Computed values

AlLaO3 (#12) was studied in GGA-PBEsol, where its mean bond length at the Al site for 5-fold coordination equals 1.899 Å.
AlGaO3 (Pm) was studied in GGA-PBEsol, where its mean bond length at the Al site for 5-fold coordination equals 1.911 Å and its mean bond length at the Ga site for 5-fold coordination equals 1.971 Å.